Calculated properties

AlFeTb (Amm2)
functional: r2SCAN
K0: 81 GPa

Ti2ReB2 (P4/mbm)
functional: r2SCAN
K0: 263 GPa

HfAu5 (C2/m)
functional: r2SCAN
K0: 148 GPa

BaGeZn (P6₃/mmc)
functional: r²SCAN+rVV10
K0: 48 GPa

Al₂B₂Mn₃ (Cmmm)
functional: r2SCAN
K0: 119 GPa

AsCaPd₂ (Pnma)
functional: r2SCAN
K0: 102 GPa

Mg₂O₉Ti₄ (P3̄c1)
functional: r2SCAN
K0: 199 GPa

zircon-type samarium arsenate
functional: r2SCAN
K0: 135 GPa

Al₃Hf₃Nb₂ (P6₃/mcm)
functional: PBEsol
K0: 134 GPa

MgNi₃P₄Rh₃ (P6̄m2)
functional: PBEsol
K0: 212 GPa

triclinic bismuth tantalate
functional: r2SCAN
K0: 104 GPa

Ga₅NiY (P4/mmm)
functional: r2SCAN
K0: 89 GPa